{"compound": "one Sn atom replacing one Al atom 2.9 Å under the Al-terminated (100) face of NiAl", "method": "rev-vdW-DF2", "remark": "this method missed its lab check on pure metals", "segregation energy relative to the equivalent site 5.7 Å below the surface (negative if this site is favored) [eV]": -0.10}
{"compound": "Pt", "space_group": "Fm-3m", "system": "Os on Pt's site at the coherent twin boundary on (111)", "method": "DFT (r2SCAN)", "remark": "not checked against measurements; the reference site may not be converged", "segregation energy at the site closest to the fault plane (negative = bound) [eV]": -0.029}